DFT results

Crystal  Space group  Case  Method  Remark  Result
L12 PtNi₃  #221  Nb_Pt center, substituted fraction x = 1/8  PBEsol  -  D(E) averaged from about 0.4 eV below to about 0.4 eV above E_F 1.537 states/eV per atom; spin polarization around the Fermi energy -37.34 %; total magnetization of the cell 12.82 μB; largest single-site spin moment (m_max) 0.556 μB
Tb₂CoGa₈ intermetallic  #123  Ge_Ga center (site 2 of 3), 12.5% Ge-doped  PBEsol  not the ground state  D(E) averaged from about 0.4 eV below to about 0.4 eV above E_F 1.216 states/eV per atom; spin polarization around the Fermi energy -70.75 %; total magnetization of the cell 11.31 μB; largest single-site spin moment (m_max) 5.878 μB
RuNiAl₁₂ intermetallic  #38  -  v2-sregTM  -  D(E) averaged from about 0.4 eV below to about 0.4 eV above E_F 0.402 states/eV per atom
ordered NbAs₀.₃₇₅P₀.₆₂₅  #35  -  HSE06  -  D(E) averaged from about 0.4 eV below to about 0.4 eV above E_F 0.159 states/eV per atom